Formula & Space group & Case & Functional & Remark & Result \\
\hline
SrAuN & P4/nmm & - & DFT-PBEsol & - & density of states N(E) averaged over approximately E_F ± 0.4 eV 0.752 states/eV per atom \\
Ba-Mg-Ga compound Ba₂MgGa₇ & P-4m2 & La replacing Ba, 10% La & DFT-HSE06 & - & density of states N(E) averaged over approximately E_F ± 0.4 eV 0.234 states/eV per atom \\
tantalum niobium carbide (Ta₄NbC₄) & I4/m & - & HSE12s & - & density of states N(E) averaged over approximately E_F ± 0.4 eV 0.284 states/eV per atom \\
titanium tantalum aluminum carbide (TiTa₂AlC₂) & P6₃/mmc & Sn replacing Al, 1 in 8 & DFT-PBEsol & - & density of states N(E) averaged over approximately E_F ± 0.4 eV 0.287 states/eV per atom \\
Ti-Pt-Ga compound TiPt₂Ga & Pmmn & Zn replacing Ga, 1 in 8 & DFT-HSE06 & - & density of states N(E) averaged over approximately E_F ± 0.4 eV 0.384 states/eV per atom \\
Cr & Pm-3n & substitutional Mg dopant (12-fold site), 6.25% Mg & DFT-PBEsol & - & density of states N(E) averaged over approximately E_F ± 0.4 eV 0.966 states/eV per atom \\
Pd-Cu-Sn compound Pd₄CuSn & C2/m & neutral Pd vacancy (next to 2 Cu, 7 Pd and 3 Sn), 36-atom cell & SOGGA & - & density of states N(E) averaged over approximately E_F ± 0.4 eV 0.492 states/eV per atom \\
Ba2PdAuAl4 & Amm2 & - & MS0 & - & density of states N(E) averaged over approximately E_F ± 0.4 eV 0.479 states/eV per atom \\
niobium silicide (Nb₁₀Si₇) & P-31m & neutral Nb self-interstitial, 34-atom cell & DFT-HSE06 & doubtful: the average over energy may be far from the value at the Fermi level itself, and can even change the other way & density of states N(E) averaged over approximately E_F ± 0.4 eV 0.392 states/eV per atom \\
strontium manganese oxide (Sr₃Mn₂O₇) & I4/mmm & - & DFT-PBEsol & not the ground state & density of states N(E) averaged over approximately E_F ± 0.4 eV 0.310 states/eV per atom; near-E_F spin polarization 89.86 %; largest atomic spin magnetic moment 2.423 μ_B \\
strontium calcium niobium oxide (SrCa₂Nb₃O₉) & P-3m1 & - & vdW-DF-C09 & - & density of states N(E) averaged over approximately E_F ± 0.4 eV 0.238 states/eV per atom \\
Ir-Cu compound IrCu₃ & P6₃/mmc & neutral interstitial C atom, 24-atom cell & DFT-HSE06 & - & density of states N(E) averaged over approximately E_F ± 0.4 eV 0.389 states/eV per atom \\
Mo1 S3 Ta1 Te1 & Imm2 & - & DFT-HSE06 & - & density of states N(E) averaged over approximately E_F ± 0.4 eV 0.234 states/eV per atom \\
Zr-Zn-In compound Zr₄Zn₂In₅ & P2/m & - & LDA (VWN) & - & density of states N(E) averaged over approximately E_F ± 0.4 eV 0.500 states/eV per atom \\
Mg-Ir-Cu compound MgIrCu₂ & P4/mmm & neutral Mg-on-Cu antisite, 32-atom cell & DFT-r2SCAN & - & density of states N(E) averaged over approximately E_F ± 0.4 eV 0.450 states/eV per atom \\
Ti-Rh compound Ti₂Rh & I4/mmm & Ta replacing Rh, 1 in 9 & optPBE-vdW & - & density of states N(E) averaged over approximately E_F ± 0.4 eV 0.948 states/eV per atom \\
yttrium ruthenium zinc carbide (YRu₂Zn₂C) & P4/mmm & neutral interstitial H atom, 24-atom cell & optB88-vdW & - & density of states N(E) averaged over approximately E_F ± 0.4 eV 0.436 states/eV per atom \\
hafnium nickel phosphide (Hf₂NiP) & P2₁/m & - & optB88-vdW & - & density of states N(E) averaged over approximately E_F ± 0.4 eV 0.660 states/eV per atom \\
Sc4GeSe3 & I4/mmm & neutral N interstitial, 32-atom cell & DFT-r2SCAN & - & density of states N(E) averaged over approximately E_F ± 0.4 eV 0.363 states/eV per atom \\
Pt-Ag compound Pt₃Ag₂ & C2/m & - & DFT-r2SCAN & - & density of states N(E) averaged over approximately E_F ± 0.4 eV 0.756 states/eV per atom \\
rubidium dysprosium oxide (RbDyO₂) & R-3m & - & DFT-PBEsol & - & density of states N(E) averaged over approximately E_F ± 0.4 eV 1.109 states/eV per atom; near-E_F spin polarization -100 %; largest atomic spin magnetic moment 4.827 μ_B \\
Ca5Sn2Sb & Fmmm & Pb substituting for Sn, 1 in 8 & rev-vdW-DF2 & - & density of states N(E) averaged over approximately E_F ± 0.4 eV 0.345 states/eV per atom \\
GeSi5C5Sn & Pm & P substituting for Sn, 1 in 4 & DFT-r2SCAN & - & density of states N(E) averaged over approximately E_F ± 0.4 eV 0.094 states/eV per atom \\
palladium cadmium phosphide (Pd₅CdP) & P4/mmm & neutral Pd-on-Cd antisite, 28-atom cell & DFT-PBEsol & - & density of states N(E) averaged over approximately E_F ± 0.4 eV 0.507 states/eV per atom \\
Y6CoNiTe2 & Pm & - & BEEF-vdW & - & density of states N(E) averaged over approximately E_F ± 0.4 eV 0.909 states/eV per atom \\
hafnium nitride (Hf₅N₄) & R-3m & O replacing N (site 2 of 2), 1 in 16 & DFT-HSE06 & - & density of states N(E) averaged over approximately E_F ± 0.4 eV 0.350 states/eV per atom \\
kotulskite (PdTe) & P63/mmc & - & vdW-DF3-opt1 & - & density of states N(E) averaged over approximately E_F ± 0.4 eV 0.531 states/eV per atom \\
Nb7Pt & R-3m & - & DFT-PBEsol & - & density of states N(E) averaged over approximately E_F ± 0.4 eV 0.804 states/eV per atom \\
ruthenium oxide (RuO₃) & P6₃22 & - & DFT-HSE06 & - & density of states N(E) averaged over approximately E_F ± 0.4 eV 0.313 states/eV per atom \\
hafnium nickel antimonide (HfNi₆Sb) & P4/mmm & neutral Sb vacancy, 32-atom cell & AM05 & - & density of states N(E) averaged over approximately E_F ± 0.4 eV 0.821 states/eV per atom \\
Nb & Im-3m & - & BEEF-vdW & - & density of states N(E) averaged over approximately E_F ± 0.4 eV 1.510 states/eV per atom \\
C2 Hf1 N5 Zr6 & Imm2 & O replacing N (site 4 of 5), 1 in 10 & HSEsol & - & density of states N(E) averaged over approximately E_F ± 0.4 eV 0.223 states/eV per atom \\